Within r²SCAN, Sr2Pb4TeSe5 (space group C2/m) is found to have a calculated VBM–CBM gap of 1.35 eV. CdHgS2 (space group Fdd2) was studied in B3PW91, where its calculated VBM–CBM gap equals 1.54 eV. Within PBEsol+DMFT, the (010) surface plane of CoMnS3 (space group P21/m, #11) (6.5 Å film) is found to have a calculated VBM–CBM gap of 0.00 eV. Within r²SCAN+D3(BJ)-ATM, the (101) surface plane of Y3AgZn2 (space group P4/mmm, #123) (10.1 Å film) is found to have a calculated VBM–CBM gap of 0.00 eV.